Computed values

Task: estimate the DFT (PBE) result for a neutral Zr vacancy in HfZrCN (space group R3m) (28-atom cell, from the pure elements).
Answer: formation energy E_f 5.13 eV

Task: estimate the DFT (PBE) result for a neutral phosphorus monovacancy (site 1 of 4) in rhombohedral Al5P4As (space group R3m) (30-atom cell, from the pure elements) (remark: doubtful: it includes the strain energy of another functional's geometry).
Answer: formation energy E_f 4.09 eV

Q: What does DFT (PBEsol) give for a neutral native cadmium interstitial in orthorhombic MgCd3S2Se2 (space group Cmm2) (32-atom cell, from the pure elements)?
A: The formation energy E_f is 2.47 eV.

Task: estimate the PBE+D3(BJ) result for a neutral niobium monovacancy in hexagonal WNbS4 (space group P-6m2) (24-atom cell, from the pure elements).
Answer: formation energy E_f 5.74 eV

Q: What does WC give for a neutral tin monovacancy in rhombohedral Bi2SnZn (space group R3m) (28-atom cell, from the pure elements) (remark: doubtful: it includes the strain energy of another functional's geometry)?
A: The formation energy E_f is 1.70 eV.

Q: What does MACE-MPA-0 (machine-learned potential) give for a neutral gallium-on-aluminum antisite defect in rhombohedral GaAlO3 (space group R3c) (40-atom cell, from the pure elements)?
A: The formation energy E_f is 3.05 eV.

Q: What does PET-MAD-S 1.6 (machine-learned potential) give for a neutral hydrogen interstitial in triclinic Ga2AlInO6 (space group P1) (30-atom cell, from the pure elements)?
A: The formation energy E_f is 0.28 eV.

Q: What does DFT (PBEsol) give for a neutral manganese monovacancy (next to 3 Se and 3 Te) in trigonal Mn3SeTe2 (space group P-3m1) (24-atom cell, from the pure elements)?
A: The formation energy E_f is -0.95 eV.

Task: estimate the DFT (PBE) result for a neutral tungsten monovacancy in trigonal Mo3WN4 (space group P-3m1) (32-atom cell, from the pure elements).
Answer: formation energy E_f -0.85 eV

Q: What does PBE+D3(BJ) give for a neutral potassium monovacancy in orthorhombic potassium chloride (space group Immm) (under -1% of biaxial strain in the (110) plane, 32-atom cell, Cl-rich) (remark: doubtful: it includes the strain energy of another functional's geometry)?
A: The formation energy E_f is 1.29 eV.

Task: estimate the optB88-vdW result for a neutral platinum monovacancy (site 4 of 5) in triclinic Pt5S4Se6 (space group P1) (30-atom cell, from the pure elements) (remark: doubtful: it includes the strain energy of another functional's geometry).
Answer: formation energy E_f 2.45 eV

Q: What does PBE+D3(BJ) give for a neutral sulfur-on-selenium antisite defect (next to 3 Nb) in trigonal Sn2NbS4Se2 (space group P3m1) (36-atom cell, from the pure elements)?
A: The formation energy E_f is -0.35 eV.